## W5Rh6Pt in Immm, No. 71
r2SCAN meta-GGA results
volume: 14.6 Å³/atom

## VRu2Zn in Fm-3m, No. 225
r2SCAN meta-GGA results
electrons per atom (filled shells, V 3d): 3.8
band centre from the Fermi level (filled shells, V 3d): -2.21 eV
electrons per atom (filled shells, Ru 4d): 7.5
band centre from the Fermi level (filled shells, Ru 4d): -2.34 eV
electrons per atom (filled shells, Zn 3d): 9.9
band centre from the Fermi level (filled shells, Zn 3d): -6.87 eV

## CsN3O4 in Pca21, No. 29
r2SCAN meta-GGA results
gap slope with pressure: -30.1 meV/GPa
calculated gap slope with log volume: 0.42 eV
calculated least direct gap slope with log volume: 0.40 eV
hydrostatic bulk modulus: 14.0 GPa

## BaMg4Ag in Pmma, No. 51
r2SCAN meta-GGA results
energy of formation: -0.12 eV/atom